When a neutral Ni antisite on the Fe site (Ni_Fe) in FeCoNiAl (F-43m) (supercell of 32 atoms) is calculated with DFT-LDA, the density of states within about 0.4 eV of the Fermi level is 1.022 states/eV per atom, the spin polarisation near the Fermi level is -54.74 %, the net spin moment of the cell is 30.57 μB and the largest spin moment on one atom is 2.662 μB.
When the neutral Mg self-interstitial (Mg_i) in MgY5Sc4 (P4/mmm) (supercell of 40 atoms) is calculated with DFT (PBEsol), the largest shift of a host atom is 2.444 Å.
We ran optB88-vdW on Cd on the Co site (Cd_Co) (site 1 of 2) in YCo3O6 (C2/m) (on 1 of 9 sublattice sites) and found that its net spin moment of the cell is 1 μB and its largest spin moment on one atom is 0.114 μB.
When a 2D sheet of ZrSn2Se6 (R-3) (1L) is calculated with BEEF-vdW (remark: doubtful: it includes the strain energy of another functional's geometry), the formation energy is -0.54 eV per atom.
We ran DFT (PBEsol) on the (100) surface of AuCu2SiS4 (I-42m) (10.7 Å film) and found that its surface energy is 0.54 J/m².
We ran optPBE-vdW on I on the Te site (I_Te) in Sc6RuTe2 (P31m) (on 1 of 6 sublattice sites) and found that its density of states within about 0.4 eV of the Fermi level is 0.972 states/eV per atom.
When the neutral Te self-interstitial (Te_i) in Zr3TaSe7Te (Cm) (supercell of 36 atoms) is calculated with r²SCAN+D3(BJ), the density of states within about 0.4 eV of the Fermi level is 0.262 states/eV per atom.
When a neutral In antisite on the Ca site (In_Ca) in SrCaPd4In2 (P-6m2) (supercell of 32 atoms) is calculated with r²SCAN+SOC, the density of states within about 0.4 eV of the Fermi level is 0.436 states/eV per atom.